Li2TiN2 (#51) | r2SCAN | bulk modulus B 113 GPa
Pr10Ge6O27 (#1) | r2SCAN | bulk modulus B 121 GPa